{"compound": "GaRh2Co4Mo", "space_group": "No. 123", "method": "r²SCAN", "remark": "doubtful: the reference from which the result counts may be unsound", "enthalpy of formation [eV per atom]": 0.02}
{"compound": "Al2AuAgO4", "space_group": "No. 187", "system": "(1+1) SL", "method": "r²SCAN", "mass density [g/cm^3]": 7.931, "average nearest-neighbor distance [Å]": 1.967, "unit-cell parameter a [Å]": 2.890, "unit cell dimension c [Å]": 12.24, "mean interatomic distance between silver and its 2 nearest neighbouring atoms [Å]": 2.109, "mean interatomic distance between gold and its 2 nearest neighbouring atoms [Å]": 2.117}
{"compound": "Al3Cu2Sc", "space_group": "No. 191", "method": "GGA-PBEsol", "C33 [GPa]": 237.4, "C44 [GPa]": 82.74, "isotropic Poisson ratio (VRH)": 0.213, "polycrystalline P-wave velocity [km s⁻¹]": 6.869, "transverse sound velocity v_t of the polycrystalline aggregate [km s⁻¹]": 4.149, "elastic Debye temperature θ_D [K]": 548.4}
{"compound": "SnZnCa", "space_group": "No. 194", "method": "HSE", "theoretical band gap E_g [eV]": 0.00}
{"compound": "PbAuNaSe2", "space_group": "No. 13", "method": "OFR2", "average volume per atom [Å^3/atom]": 26.5}
{"compound": "Zr3STe5", "space_group": "No. 156", "method": "vdW-DF", "average volume per atom [Å^3/atom]": 32.9}
{"compound": "Ti2GeSSe5", "space_group": "No. 156", "method": "r2SCAN-L", "remark": "doubtful: it includes the strain energy of another functional's geometry", "enthalpy of formation [eV per atom]": -0.89}
{"compound": "NbTaGeSi3", "space_group": "No. 99", "method": "r²SCAN", "density of states within about 0.4 eV of the Fermi energy [states/eV per atom]": 0.279, "highest Γ-point phonon frequency of the simulation cell [cm-1]": 339.9}